Calculated properties

PBEsol+D3(BJ) gives Sn2SiGe3Se12 (P1, #1) (remark: doubtful: it includes the strain energy of another functional's geometry) a ΔE_mix vs. C2/c SnGe2Se6 and C2/c SnSi2Se6 of -0.585 meV per atom.